DFT results

We ran HSE06 ΔSCF on r2SCAN+rVV10 geometries on a Si atom (in C2H8NOSi; bonded to H, O and N, and to O of the surface) of the adsorbed product of the step O-SiH(NMe2)2* + H2O → O-SiH(NMe2)(OH)* + HNMe2 (earlier: SiH(NMe2)3 binds at O-H and loses NMe2 as HNMe2) on α-cristobalite SiO2(101) surface with 4.9 single silanol groups per nm² (adsorbed at an areal density of 0.61/nm²) (remark: not checked against measurements; the product may have lower forms) and found that its core-level Si 2p3/2 binding-energy shift (relative to Si bonded to H and 3 N in gaseous SiH(NMe2)3) is 1.41 eV.
We ran r2SCAN+rVV10 on Pd4/Co(0001) (best structure from the search, no reaction with the substrate) (remark: this method missed its lab check; this method wrongly makes the bulk metal magnetic) and found that its per-atom energy with the bulk metal as zero is 0.26 eV.
When SiH3CH3* decomposition to CH3* + SiH3* on an Si-terminated PtSi(011) slab with axes labelled so that b < a < c is calculated with harmonic transition-state theory on r2SCAN+rVV10//rev-vdW-DF2 (remark: the same calculation in rev-vdW-DF2 missed its lab check on barriers), the lg(k_fwd/s⁻¹) at 200 °C is -0.5, the lg(k_fwd/s⁻¹) at 300 °C is 1.6, the lg(k_fwd/s⁻¹) at 400 °C is 3.0, the 300 °C reverse rate constant per site at unit coverages, log10(k/s⁻¹) is -12.6 and the log10 of the reactive sticking coefficient at 300 °C is -10.6.
When chemical (antisite) disorder in orthorhombic Al-Re compound Al6Re (Cmcm, no. 63) (LRO parameter 0.75, ordered = 1, random = 0) is calculated with r2SCAN on PBEsol geometries (remark: the perfect host distorts too), the Fermi-level DOS per atom is 0.31 states/(eV atom) and the E − E_perfect per atom is 0.095 eV atom⁻¹.
When the etch step *IrO + *O → IrO2(g) (the Ir is an adatom, and takes O from the terrace) on O-covered Ir(111) (8.8 O atoms per nm² on the terrace) (cell area 1.02 nm²) is calculated with r2SCAN+rVV10, the Bader atomic charge of the reacting oxygen atom in the transition-state structure is -0.75 e.
When the reaction Al(CH3CH(CH2)CH3)(Cp)* → Al(CH3CH(CH2)CH3)* + (Cp)* on Al-terminated γ-TiAl(110) is calculated with harmonic transition-state theory on rev-vdW-DF2 (remark: this method missed its lab check on barriers; no saddle, as the path falls straight to the products), the lg(k_fwd/s⁻¹) at 200 °C is 11.3, the lg(k_fwd/s⁻¹) at 300 °C is 11.4, the lg(k_fwd/s⁻¹) at 400 °C is 11.6 and the 300 °C reverse rate constant per site at unit coverages, log10(k/s⁻¹) is 8.7.
We ran PBEsol on the FCC Al grain boundary (Σ17, symmetric tilt, rotation axis [001], boundary plane (410)) (remark: not checked against measurements) and found that its W_sep is 1.80 J/m^2.
We ran r²SCAN on an O atom (bonded to 2 Ga and 1 Zn; 3.51 Å from the defect) at interstitial H (charge -1; as a hydroxyl; nearest metals Ga at 2.4 Å, Ga at 2.4 Å, Ga at 2.4 Å, Ga at 2.5 Å and Ga at 2.8 Å) in amorphous oxide with a metal composition of In:Ga:Zn = 1:4:1 (remark: such values missed their lab check; a learned potential made the glass; it may ionize in a larger cell; metals trap two of the electrons, and in HSE06 such forms are almost never as stable as charge +1) and found that its oxygen-17 quadrupolar coupling C_Q is 5.48 MHz and its EFG asymmetry parameter η is 0.71.
We ran PBE0-D3(BJ) on the gas-phase reaction MnCp(CO)2(NH3) → MnCp(CO)(NH3) + CO and found that its d(Mn-C) to the leaving ligand in the reactant is 1.762 Å, its sum of Wiberg-Mayer bond orders to the leaving ligand is 1.13, its relaxed stretching force constant of the bond being broken is 339 N/m, its Bader fragment charge of the leaving ligand before dissociation is -0.35 e and its De (frozen fragment geometries) is 211 kJ/mol.
When adsorbed O atom (O_ad) on free-standing monolayer 1T-ZrS2 is calculated with rev-vdW-DF2 (remark: the same atoms are lower as another defect; not checked against measurements), the binding energy of the free neutral atom to the sheet (positive if bound) is 3.78 eV.
When H(ads) on NiSi(111) with mixed Ni–Si termination and 13.0 Si(ads) per nm² already present (A = 1.54 nm²) is calculated with rev-vdW-DF2 (remark: this method missed its lab check on clean surfaces; the search may have missed a lower arrangement of the layer; the clean surface's cell may differ in width), the E_ads − E_ads(clean surface), positive if weaker is 0.04 eV.
We ran ωB97X-D3(BJ) on the gas-phase protolysis TaCl5 + (CH3)2NNH2 → Ta(CH3N(CH3)NH)Cl4 + HCl and found that its activation entropy ΔS‡ at 298 K and 1 bar for the singlet pathway from isolated reactants is -186.7 J/(mol K) and its ZPE(TS) − ΣZPE(isolated reactants) for the singlet path is -8.0 kJ/mol.
When magnesium- and zirconium-codoped wurtzite AlN, with 8.33% and 8.33% of cation sites occupied, respectively ((0001) film, biaxial strain ε = -1%, one Al40Mg4Zr4N48 quasirandom cell, no domain walls) is calculated with r²SCAN (remark: not checked against measurements), the elastic stiffness constant C11 is 367 GPa, the elastic stiffness constant C12 is 151 GPa, the elastic stiffness constant C13 is 115 GPa, the elastic stiffness constant C33 is 331 GPa and the elastic stiffness constant C44 is 103 GPa.
When the decomposition of Ni(PF3)4* to Ni(PF3)3* + PF3* on the (110) face of NiAl terminated by both aluminum and nickel and carrying 12.2 Al adatoms per square nanometer (A = 1.64 nm²) is calculated with RPBE//rev-vdW-DF2 (remark: the reactant is unbound in this method, so this means little), the forward activation barrier from the adsorbed reactant is 1.60 eV.
When the etch step CCl4(g) → CCl3 (near the surface, with no covalent bond to it) + Cl (on 1 Co and 1 Si) (CCl4 breaking its C-Cl bond) on bare CoSi2(111), ending in a Si-Co-Si trilayer (1.10 nm² cell) is calculated with r2SCAN+rVV10, the ZPVE correction to the activation barrier from the adsorbed state is -0.01 eV, the ZPE correction to the transition-state energy (vs. separated reactants) is 0.00 eV and the zero-point correction to the adsorption energy before reaction is 0.01 eV.
When gaseous BCl(NHMe) (name: chloro(methylamido)boron) is calculated with ωB97M-V//ωB97X-D3(BJ) (remark: not checked against measurements), the adiabatic electron affinity is 0.78 eV.
When the aqueous conversion of [Ag(C2O4)(H2O)2]⁻ (roughly tetrahedral, singlet, ligand bound by 2 carboxyl O) to [Ag(C2O4)(H2O)]⁻ (T-shaped, singlet, ligand bound by 2 carboxyl O) (balanced by liquid water; ligand, in any protonation state: oxalate) is calculated with r2SCAN-D4/SMD//B3LYP-D4 with no outer waters (remark: not checked against measurements), the standard ΔG at 25 °C is 2.1 kJ/mol.
When an ordered monolayer of the thiol C4H10S (R-SH → RS* + ½ H2, R = butyl) on adsorbate-free Mo(110) surface (coverage 4.77 molecules nm⁻², 1 per surface cell) is calculated with rev-vdW-DF2, the gauche defect count of the molecular tails is 0 per cell, the average number of molecule–surface bonds is 4 per molecule and the mean bond length between adsorbate S and surface Mo is 2.58 Å.
When the (100) cubic Ir-Al compound IrAl surface (Pm-3m, no. 221) (17.9 Å slab, relaxed (1×1) cell, cleaved between planes 1.50 Å apart, Al- and Ir-terminated faces, topmost Ir atom of the Ir-terminated face) is calculated with r²SCAN, the outward relaxation relative to the bulk-terminated position is -0.17 Å, the displacement parallel to the surface from the ideal bulk site is 0.00 Å, the net Bader charge is -1.44 e and the d_min(Ir-Al) is 2.454 Å.
When substitutional N at a site 0.3 Å below the Ru(10-11) surface (off-site relaxation of N) is calculated with rev-vdW-DF2 (remark: this method missed its lab check on pure metals), the E_form(N_Ru) with respect to NH3(g) − 3/2 H2(g) and solid Ru is 1.17 eV and the E_seg (vs. equivalent site 4.4 Å deep, negative when this site is preferred) is -2.90 eV.
We ran r2SCAN on HSE06 geometries on Fe_Al in corundum (Al2O3) (charge +2, spin 3/2, about C3 symmetry, nucleus: O with 1 Fe at 1.80 Å and 3 Al at 1.93 to 2.13 Å, 1.8 Å from the atom with the most spin, mean of 3 alike) (remark: in a test radical the isotropic part was over 25% off the all-electron value) and found that its ¹⁷O isotropic hyperfine coupling constant is -8.23 MHz and its axial component of the ¹⁷O hyperfine tensor, (A∥ − A_iso)/2 is 5.94 MHz.
We ran rev-vdW-DF2 on r2SCAN+rVV10 geometries on the reaction Si-CH3 + HCl → Si-Cl + CH4 of one molecule with one Si-CH3 bond in Si36N22C28H54 model of a-SiCN:H at 39 at% H (single typical site: bond length 1.87 Å, Si under attack with 1 H and 3 C neighbors, departing C with 3 H and 1 Si neighbors at 105°, 113° and 114° to the bond) (remark: the same calculation in r2SCAN+rVV10 missed its lab check on reaction energies; the glass is a bond-switching model) and found that its ΔEr (free gas + empty glass → reacted glass + free gaseous byproduct, < 0 if favorable) is -1.17 eV.
When atomic Mo adsorbed on Si-terminated hexagonal MoSi2(10-11) is calculated with r2SCAN+rVV10//rev-vdW-DF2 (remark: the same calculation in rev-vdW-DF2 missed its lab check), the E_form relative to bulk Mo is 1.18 eV.
When an M-phase (P21/c) HfO2 (100) film with 6 layers of metal ions and vacuum on both sides (both surfaces substituted, each with 1 × (3 O → 2 N) per 27 Å²) is calculated with HSE06 on r2SCAN+rVV10 geometries (remark: not checked against measurements; the k-mesh can miss a band edge), the E_vac − E_CBM(bulk) at the surface with the higher vacuum level is 1.03 eV and the electron affinity χ of the lower-E_vac face, referenced to the bulk conduction band minimum is 0.91 eV.
We ran B3LYP-D4/C-PCM with no outer waters on the aqueous species AuCl2⁻ (linear, S = 0) and found that its zero-point energy is 4.9 kJ/mol, its harmonic νs(Au–L) is 300 cm-1 and its Au coordination number is 2.
When solid Sn(C5H10NS2)2(tBu)2 (C5H10NS2 has SMILES CC(C)N(C)C(=S)[S-]) (molecular crystal, space group P2/c, 2 formula units per primitive cell) is calculated with r2SCAN+rVV10//rev-vdW-DF2 (remark: the same calculation in rev-vdW-DF2 missed its lab check on differences between like compounds), the sublimation energy excluding zero-point and thermal contributions is 174.5 kJ/mol and the enthalpy of sublimation at 298 K, estimated as the static sublimation energy minus 2RT is 169.6 kJ/mol.
When an O atom (neighbours Ga at 1.77 Å (which has 3 O), Ga at 1.78 Å (4 O); 2.85 Å from the defect) at an O vacancy holding two H (charge +1; as H2; the missing O was bonded to 1 In and 2 Ga; nearest metals Ga at 1.9 Å, Ga at 2.2 Å, In at 2.4 Å, Ga at 3.3 Å and Ga at 3.6 Å) in amorphous indium gallium oxide with an atomic In:Ga ratio of 1:5 is calculated with LAK on r2SCAN geometries (remark: not checked against measurements; a learned potential made the glass; this form is never the stable one in HSE06), the ¹⁷O isotropic hyperfine coupling constant is -31.1 MHz, the ¹⁷O hyperfine tensor eigenvalue closest to zero is -16.8 MHz, the ¹⁷O HFC tensor principal value of intermediate magnitude is -17.8 MHz and the ¹⁷O hyperfine tensor eigenvalue of greatest magnitude is -58.6 MHz.
When an In atom (neighbours O at 2.08, 2.12, 2.19, 2.19, 2.22 and 2.29 Å; nearest metal In at 3.01 Å; 4.08 Å from the defect) at interstitial H (charge 0; as H on metal; nearest metals In at 2.0 Å, In at 2.1 Å, Zn at 3.1 Å, In at 3.2 Å and In at 3.5 Å) in amorphous indium zinc oxide with an atomic In:Zn ratio of 5:1 is calculated with r²SCAN (remark: a learned potential made the glass; the structure isn't a minimum in HSE06; this form is never the stable one in HSE06), the local s spin magnetization inside the PAW sphere is -0.002 electrons, the spin-up minus spin-down p occupancy of the atom's PAW sphere is 0.001 electrons and the net spin of d character in the atom's projector augmented-wave sphere is 0.005 electrons.
We ran rev-vdW-DF2//r2SCAN+rVV10 on the etch step *Ti + *OH + HF(g) + HF(g) → *Ti-F + HF(g) + H2O(g) (HF turning OH into H2O, with a second HF as the proton's relay) on hydroxylated anatase TiO2(001) carrying 4.7 singly coordinated OH per nm² (cell area 1.28 nm²) (remark: not checked against measurements; other bonds change too) and found that its reverse activation barrier relative to the adsorbed products is 0.25 eV and its max_(i<j) (Ej − Ei) along the reaction path, including desorption is 0.83 eV.
When gaseous S2F2 (name: disulfur difluoride) is calculated with ωB97M-V//ωB97X-D3(BJ), the positive-ion energy change on relaxing from the neutral's geometry is -0.68 eV.
When gaseous CHBrI2⁻ (doublet, anion of: bromodiiodomethane) is calculated with ωB97X-D3(BJ), the spin population (Hirshfeld) of the hydrogen atom is 0.02, the spin population (Hirshfeld) of the bromine atom is 0.09, the lowest Hirshfeld spin population (Nα − Nβ) on one I atom is 0.10 and the maximum Hirshfeld Nα − Nβ on one I atom is 0.35.
When the gas-phase reaction Ru(C2H5)Cp(CO)2 + Si(OH)(OSiH3)3 → RuCp(OH)(CO)2 + Si(OSiH3)3(CH2CH3) (second reactant: a molecular model of a lone silanol; surface modeled: silica) is calculated with ωB97X-D3(BJ), the activation entropy ΔS‡ at 298 K and 1 bar for the singlet pathway from isolated reactants is -246.1 J/(mol K) and the ZPE(TS) − ΣZPE(isolated reactants) for the singlet path is 2.9 kJ/mol.